Simulation summary

Calculations on a defect pair of substitutional Sc on the Hf site and substitutional F on the O site in ordered Hf0.5Zr0.5O2 (space group #7) (polar orthorhombic phase, Hf and Zr in alternate (001) planes, charge -1, spin 1/2, on the O site with 2 Hf and 1 Zr at a mean 2.11 Å, about C1 symmetry, nucleus: Sc with 6 O at 2.11 to 2.34 Å and 1 F at 2.13 Å, part of the defect, 3.97 Å from the atom with the most spin) with HSE06 (remark: transition-metal guests' couplings missed their lab check) yield a smallest-magnitude principal value of the ⁴⁵Sc hyperfine tensor of 0.20 MHz, a principal ⁴⁵Sc hyperfine coupling constant (second largest in magnitude) of 0.51 MHz, a largest-magnitude principal value of the ⁴⁵Sc hyperfine tensor of 1.16 MHz and a ⁴⁵Sc hyperfine A_iso (core-polarization term) of -0.27 MHz.

With HSE06, we obtain for substitutional Co on the Ti site in tetragonal strontium titanium oxide (space group #140) (charge -2, spin 3/2, about Ci symmetry, nucleus: Ti with 6 O at 1.82 to 2.05 Å, 3.85 Å from the atom with the most spin, mean of 2 alike) (remark: hardly checked against measurements for such a metal; some of the distortion may be the host's own) a principal titanium-47 hyperfine parameter closest to zero of -0.83 MHz, an intermediate-magnitude principal value of the ⁴⁷Ti hyperfine tensor of -0.91 MHz, a ⁴⁷Ti hyperfine matrix eigenvalue with the largest absolute value of -1.49 MHz and a core correction A1c to the isotropic ⁴⁷Ti HFCC of 0.23 MHz.

Calculations on a short-circuited Cr(001)/PbTiO3(001)/Cr(001) capacitor with a tetragonal P4mm film (16 cation planes thick, ending in TiO2 below and PbO above, bcc Cr strained to fit the film, abrupt single-domain model, polarized away from the top interface, planes counted from the interface that the polarization points away from) with r2SCAN+rVV10 (remark: not checked against measurements) yield an out-of-plane polar cation–anion displacement in cation layer 13 of 0.39 Å, an out-of-plane polar cation–anion displacement in cation layer 14 of 0.27 Å, an out-of-plane polar cation–anion displacement in cation layer 15 of 0.35 Å and an out-of-plane polar cation–anion displacement in cation layer 16 of 0.18 Å.

Calculations on P at the coincidence interface of Mo(110) with Ti(0001) (one solute atom per 1.05 nm², matched at 15:14 surface cells, rotated by 0.4°, Ti strained by 1.4% and -0.6%) with r2SCAN (remark: this method missed its lab check; an idealized interface, with no sites tried inside the Ti; the partner has distorted; the host has moments that may be an artifact) yield a free-surface minus interface segregation energy per solute atom (Rice-Wang, negative = embrittling), with the solute on the Ti fracture surface of 0.54 eV and a change in work of separation per area for cleavage that leaves the solute on titanium of 0.08 J m⁻².

Calculations on gaseous Zn(CH2SiMe3)Cl (name: chloro(trimethylsilylmethyl)zinc) with binary-encounter-Bethe (BEB) theory on G0W0 levels//ωB97X-D3(BJ) (remark: not checked against measurements) yield a total electron ionization cross section at 100 eV of 21.4 Å², a total electron ionization cross section at 200 eV of 17.0 Å², a total electron ionization cross section at 500 eV of 10.2 Å² and a total electron ionization cross section at 1000 eV of 6.28 Å².

With PBE0-D3(BJ)/SMD//B3LYP-D4, we obtain for low-k OSG Si-O scission by 2 HF (aqueous, cluster model Si(CH3)2(OH)-OSi(OH)3) (associative mechanism, 3 additional explicit waters, preformed etchant complex at 1 mol/L) (remark: this method missed its lab check) a Gibbs free energy of association of the separated reactants into the reactant complex at 25 °C of 8.6 kJ mol⁻¹, a ΔG of TS1 for Si-F bond formation at 25 °C with respect to the separate reactants of 68.4 kJ mol⁻¹, a Gibbs energy of the addition intermediate at 25 °C measured from the isolated reactants of 47.7 kJ mol⁻¹, a ΔG‡ of TS2 (Si–O scission with 2 H transfers, 25 °C) measured from the separated reactants of 66.6 kJ mol⁻¹ and a Gibbs free energy change from the separated reactants to the product complex at 25 °C of 10.5 kJ mol⁻¹.

Calculations on aqueous Ge-O scission with H3PO4 as the etching species (Ge(OH)-OGeOH cluster for GeO) (associative attack at 1 molar etchant, with 3 more water molecules included explicitly) with r2SCAN-D4/SMD//B3LYP-D4 (remark: this method missed its lab check) yield a Gibbs free energy of association of the separated reactants into the reactant complex at 25 °C of 5.5 kJ mol⁻¹, a ΔG of the first intermediate (adduct) vs. separated reactants at 25 °C of -28.4 kJ mol⁻¹, a second-intermediate free energy referenced to the free reactants (adduct, 25 °C) of -24.8 kJ mol⁻¹ and a Gibbs free energy change from the separated reactants to the product complex at 25 °C of -18.6 kJ mol⁻¹.

With transition-state theory on HSE06-D3(BJ)//r2SCAN+rVV10, we obtain for the reaction O-H* + GeH4 → O-GeH3* + H2 (first ligand exchange) on SiO2(101) (α-cristobalite, 4.9 single silanols/nm²) (calculated in a cell of 1.63 square nanometers) (remark: r2SCAN+rVV10 missed its lab check on barriers) a common logarithm of the rate coefficient in s⁻¹ for reaction from the adsorbed state at T = 300 °C of -5.2 and a common logarithm of the rate coefficient in s⁻¹ for reaction from the adsorbed state at T = 400 °C of -2.7.